With r2SCAN+U, we obtain for Li4Fe3AlO8 (space group R-3m) a max. atomic moment of 3.99 μB, a saturation magnetization of 0.00 T and a FM stabilisation energy against the most favourable competing order of -2.6 meV per magnetic atom.